HSE06 predicts that the (10-1) facet of pseudowollastonite-type SrGeO₃ (O-terminated, with Sr beneath, from the bulk band edges) has a valence band maximum below the vacuum level of 8.10 eV.

r2SCAN predicts that the (10-14) facet of AgCoS₂ (R-3m) (S-terminated, with AgCo beneath, from the bulk band edges) has a valence band maximum below the vacuum level of 5.17 eV.

HSE06 gives the (001) surface of Sr3Cu2Fe2O5S2 (I4/mmm) (ending in half a plane of Cu over S, from the bulk band edges) a valence band maximum below the vacuum level of 5.57 eV.

HSE06 predicts that the (010) facet of Rb₄P₂S₆·6H₂O (P2₁/c) (terminated by 2 H (out of SH₂), with O (out of RbO), Rb (out of RbO), S (out of SH₂), Rb, H, HO, S, O, S, H, H, 2 P, H, H, S, O, S, HO, H, Rb, SH₂, RbO, RbO, SH₂ and Rb beneath, from the bulk band edges) has a valence band maximum below the vacuum level of 5.79 eV.

HSE06 gives the (111) facet of SrCaAuBi (F-43m) (terminated by half a layer of Au, with Ca beneath, from the bulk band edges) a valence band maximum below the vacuum level of 3.20 eV.

HSE06 predicts that the (001) facet of MnAl₂Se₃S (P1) (terminated by half a layer of Al, with 2 Se beneath, from the bulk band edges) has a valence band maximum below the vacuum level of 7.84 eV.

HSE06 predicts that the (10-10) facet of CsNiCl₃ (P6₃/mmc) (Cs-terminated, with Cl beneath, from the bulk band edges) has a valence band maximum below the vacuum level of 6.64 eV.

HSE06 gives the (100) facet of Ba₂Cd(HPO₄)₂(H₂PO₄)₂ (P2₁/c) (terminated by HO (out of HO₂), with H, half a layer of O, half a layer of O, P, O (out of HO₂) and H beneath, from the bulk band edges) a valence band maximum below the vacuum level of 8.65 eV.

HSE06 predicts that the (010) facet of K₃SmAs₂S₈ (C2/c) (terminated by K₂S₂ (out of K₃S₂), with 2 As beneath, from the bulk band edges) (remark: 4f levels left out) has a valence band maximum below the vacuum level of 5.21 eV.

r2SCAN+rVV10 predicts that the (01-120) facet of MgCd₄Te₅ (R3m) (MgCd₄Te₅-terminated, with MgCd₄Te₅ beneath, from the bulk band edges) has a valence band maximum below the vacuum level of 5.59 eV.

r2SCAN predicts that the (001) facet of Bi₂O₂Te (I4/mmm) (terminated by half a layer of Te, with Bi beneath, from the bulk band edges) has a valence band maximum below the vacuum level of 4.87 eV.

HSE06 predicts that the (010) facet of Y₂MnCrO₆ (P2₁/c) (terminated by 2 O, with Y, pattern: 1 of 2 that end so beneath, from the bulk band edges) has a valence band maximum below the vacuum level of 5.94 eV.

HSE06 predicts that the (310) surface of ScIn(PO4)2 (I-4m2) (ending in O over O, InPO (out of InPO2) and O, from the bulk band edges) has a valence band maximum below the vacuum level of 9.23 eV.

r2SCAN+U gives the (110) surface of SrGaMoO5 (C2/c) (ending in O over Sr, from the bulk band edges) a valence band maximum below the vacuum level of 4.32 eV.

r2SCAN predicts that the (101) surface of Rb2HgO2 (I4/mmm) (ending in Rb over O, from the bulk band edges) has a valence band maximum below the vacuum level of 3.28 eV.

r2SCAN+rVV10 predicts that the (110) facet of MgHg₃Te₄ (Pmn2₁) (MgTe-terminated, with HgTe beneath, from the bulk band edges) has a valence band maximum below the vacuum level of 5.24 eV.